Computed values

In1 Mg2 N4 Sb1 [Pmn21]; r2SCANh; computed band gap 2.22 eV
O6 Ru2 Ti1 [P42/mnm], non-spin-polarized; r2SCAN+U; mass density 6.10 g/cm^3; electronic DOS g(EF) 0.578 per eV per atom
H1 Mg2 N2 Sc1 [R3m]; r2SCAN meta-GGA; mass density 2.93 g/cm^3; ΔE vs. competing phases 57 meV atom⁻¹; cohesive energy per atom 4.39 eV per atom
BeSiP2 [I-42d], (110) surface; r2SCAN meta-GGA; surface energy 1.21 J/m2
K1 Nb1 O6 Sr1 V1 [Fddd], double counting: following, bands: pbesol, kelvin: 600; PBEsol+DMFT at 600 K, paramagnetic; band gap of the paramagnetic state from DMFT 0.0 eV; correlation-induced mass enhancement calculated with DMFT 1.81; coefficient of the T-linear electronic heat capacity per formula unit in DMFT 11.3 mJ/(mol K²); DMFT long-time local moment along one axis in the paramagnetic state, maximum over sites 0.58 μB; largest equal-time local moment along one axis in DMFT 1.58 μB
Co2O3 [R-3c]; r2SCAN meta-GGA; B0 282 GPa
Ca1 F2 La1 Na2 O10 V4 [Pm], double counting: fixed, bands: r2scan, kelvin: 600; r2SCAN+DMFT at 600 K with a fixed double counting, paramagnetic; band gap of the paramagnetic state from DMFT 0.0 eV; DMFT long-time local moment along one axis in the paramagnetic state, maximum over sites 0.82 μB; largest equal-time local moment along one axis in DMFT 1.67 μB
Gd3O4 [C2/m]; r2SCAN meta-GGA; E_f -3.50 eV per atom
Cu2 F1 Nb1 O4 [Pma2]; r2SCAN meta-GGA; computed direct gap Eg^dir 1.27 eV
Au2 O3 Sn2 [P1]; r2SCAN+rVV10; E_f -1.23 eV per atom
Li5MgSbTe2 [Imm2], element: Mg, hole: whole; r2SCAN, with a whole hole; Mg K-edge E0 (first inflection, FCH) 1306.3 eV; full-core-hole first-peak position in Mg 1s XAS 1307.1 eV; cross-section σ at the first magnesium K-edge NEXAFS peak with a full 1s hole 0.389 Mb; Mg K-edge XAS energy at maximum intensity, E_max (FCH) 1307.1 eV
(001)-oriented Cu1 Te5 Y3 surface [Cm]; r2SCAN meta-GGA; surface energy 0.38 J/m2
Co1 Hf1 S3 [P21/m]; r2SCAN+rVV10; volume 20.9 A^3/atom
Ni3 O6 Os1 [R3]; r2SCAN+U; E_f -1.19 eV per atom
Ca3Pm3TlSnN2 [R-3m], (11-20) surface; r2SCAN+rVV10; surface energy 1.20 J/m2
ordered Ta0.5Nb0.5Sb [P21/m]; r2SCAN+rVV10; magnetization M 0.00 μB per atom